| crystal | symmetry | case | method | formation energy E<sub>f</sub> [eV] |
|---|---|---|---|---|
| Si<sub>2</sub>BAs | I-42d, No. 122 | neutral boron vacancy, B-rich regime | r2SCAN | 3.19 |
| hexagonal UPt<sub>3</sub> | - | neutral platinum vacancy, Pt-rich regime | r2SCAN | 1.40 |
| high-pressure monoclinic NbS<sub>3</sub> | - | neutral sulfur vacancy, lattice site 2e, (x, y, z) = (0.84, 0.25, 0.93), at the S-rich chemical potential | r²SCAN+rVV10 | 0.97 |
| Zr<sub>4</sub>TaN<sub>4</sub> | I4/m, No. 87 | neutral nitrogen vacancy, N-rich regime | r2SCAN | 3.80 |
| Y<sub>2</sub>NiPt<sub>3</sub>Si<sub>4</sub> | P-4m2, No. 115 | neutral nickel vacancy, Ni-rich regime | r2SCAN | 1.08 |
| Sc<sub>2</sub>TeSe<sub>2</sub> | Immm, No. 71 | neutral selenium vacancy, Se-rich regime | r²SCAN+rVV10 | 4.12 |
| A15 Mo<sub>3</sub>Si | Pm-3n, No. 223 | neutral silicon vacancy, Si-rich regime | r2SCAN | 3.66 |
| thiospinel CoRh<sub>2</sub>S<sub>4</sub> | Fd-3m, No. 227 | neutral cobalt vacancy, Co-rich regime | r2SCAN | 1.86 |